DFT results

crystal & space group & system & method & result \\
\hline
Ti$_4$V$_9$ & R$\bar{3}$m, no. 166 & - & r2SCAN meta-GGA & cell parameter a 4.866 Å; unit-cell parameter c 27.71 Å \\
ZrSiP$_2$ & Pm, no. 6 & - & r2SCAN meta-GGA & cell parameter a 3.719 Å; lattice parameter b 3.637 Å; unit-cell parameter c 5.347 Å; interaxial angle β in the conventional cell 110.0 degrees \\
TiNb$_7$ & I4/mmm, no. 139 & - & r2SCAN meta-GGA & cell parameter a 4.669 Å; unit-cell parameter c 13.13 Å \\
ordered Zr$_{0.25}$Ti$_{0.75}$Ge$_{0.75}$Si$_{1.25}$ & P2, no. 3 & gallium on the germanium site (GaGe) (next to 2 Ge, 7 Si, 3 Ti and 2 Zr), 1 in every 9 substituted & r2SCAN meta-GGA & cell parameter a 4.942 Å; lattice parameter b 8.514 Å; unit-cell parameter c 5.026 Å; mean distance between the dopant and its 14 nearest neighbours 2.922 Å; volume change per atom 0.129 % \\